Calculated properties

When the reaction [C4H7O]* + Hf(NMe2)4 → NMe2* + [C4H7O]Hf(NMe2)3* (Hf(NMe2)4 = tetrakis(dimethylamido)hafnium) at a full inhibitor layer of butanal (bound by butanal → C4H7O* + ½ H2; 3.8 per nm²) on pristine Ru(0001) (1.57 nm² cell) is calculated with r²SCAN+rVV10 (remark: not checked against measurements; from a constrained structure, not a true saddle), the apparent barrier (transition state vs. separated reactants) is 0.43 eV and the Ea from the adsorbed state is 1.20 eV.
When the reaction O-H* + MoCl5 → O-MoCl4* + HCl at a full inhibitor layer of tris(dimethylamino)(methyl)silane (bound by SiMe(NMe2)3 + H* → SiC5H15N2* + C2H7N; 1.4 per nm²) on a-SiO₂ slab with 4.1 surface OH per nm² (1.45 nm² cell) is calculated with HSE06-D3(BJ)//r²SCAN+rVV10 (remark: not checked against measurements; from a constrained structure, not a true saddle; one patch of a glass that a learned potential made; the slab has a lower form), the apparent barrier (transition state vs. separated reactants) is -0.11 eV and the transition-state energy difference between the inhibited and uninhibited surfaces (inhibited − uninhibited, each at its best site) is 0.40 eV.
When the reaction Mo(CO)6 → Mo(CO)5* + CO at a full inhibitor layer of CF3COOH (bound by CF3COOH + NH2* → C2O2F3* + NH3; 3.4 per nm²), less one molecule per cell, on NH₂/NH-terminated amorphous Si₃N₄ (4.3 NH₂/nm², 4.3 NH/nm²) (1.16 nm² cell) is calculated with rev-vdW-DF2//r²SCAN+rVV10 (remark: not checked against measurements; its edge-sharing tetrahedra may be unusually reactive; one patch of a glass that a learned potential made; the slab has a lower form), the apparent barrier (transition state vs. separated reactants) is 0.95 eV, the Ea from the adsorbed state is 1.48 eV, the transition-state energy difference between the inhibited and uninhibited surfaces (inhibited − uninhibited, each at its best site) is 0.29 eV, the reaction energy with the products still adsorbed, referenced to the separated reactants is 0.32 eV and the net reaction energy with reactants and products at infinite separation is 0.44 eV.